Simulation summary

N1 Y3 Zn1 (space group #221) by GGA-PBEsol → magnetic moment 0.00 μB/atom
Ag1 Se3 Sn2 (space group #12), (33-1) surface plane by r²SCAN+rVV10 → work function 4.67 eV
Zr4TaC4 (space group I4/m) by r²SCAN → volume 14.0 Å³/atom
calcite-type gallium borate (space group #167) by r²SCAN+rVV10 → electrons' distance to the next band at their edge 2.14 eV, holes' least distance to the next band, among the states near their edge 0.00 eV, hole mass in the lightest direction 2.11 mₑ, hole mass in the heaviest direction 3.20 mₑ, distance from the holes' edge to the other spin's 0.00 eV, holes' distance to the next band at their edge 0.00 eV
MgPdIn3 (space group P21/c), (10-1) surface by r²SCAN+rVV10 → surface energy 0.80 J/m2
Ba4 Cu1 O12 W2 Y1 (space group #166) by r²SCAN → mean surface energy of the equilibrium shape 0.79 J/m², share of the equilibrium shape on its main form of face 40 %, flatness of the equilibrium shape 1.48, elongation of the equilibrium shape 1, sphericity of the equilibrium shape 0.88, formation energy of a 5 nm particle -2.770 eV per atom
Al2 Na7 Sb5 (space group #11) by r²SCAN+rVV10 → magnetic moment 0.00 μB/atom
Ir1 Sb1 Te1 (space group #198), (100) surface plane by r²SCAN → surface energy 1.05 J/m2
La2 Te1 (space group #166) by r²SCAN+rVV10 → shear modulus 13 GPa, Young's modulus 35 GPa
Ir1 N1 Ti3 (space group #74) by r²SCAN → bulk modulus 213 GPa
Hg1 La2 O4 (space group #12) by HSE → calculated least direct gap 4.09 eV, density 7.30 g/cm³, energy above competing phases -50 meV/atom
Sb1 Sc3 Te2 (space group #63), (311) surface plane by r²SCAN+rVV10 → work function 3.02 eV
thortveitite-type Sc2Ge2O7 (space group C2/m) by HSEsol → magnetic moment 0.00 μB/atom
Ag15 Ga16 S8 Se24 Tl1 (space group #1), gap: HSE06, wavelength: 589, thickness: 500 by r²SCAN with independent particles and HSE06's gap, at long wavelengths → long-wave refractive index by independent particles 2.64, long-wave birefringence by independent particles 0.076
Ca5 N6 Si2 (space group #15) by the study of doping limits (r²SCAN+rVV10, against HSE06's band edges) → n-type doping limit below the conduction-band bottom 0.03 eV, p-type doping limit above the valence-band top 0.16 eV
strontium metasilicate (SrSiO3) (space group #221) by r²SCAN+rVV10 → magnetic moment 0.00 μB/atom